DFT results

formula, space group, functional, remark, "energy of mixing ΔE_mix (reference states: AuTe₂Cl and AuTe₂Br, both in space group Cm) [meV per atom]"
Au₃Te₆BrCl₂, P1, HSE06+D3(BJ), doubtful: it includes the strain energy of another functional's geometry, 1.823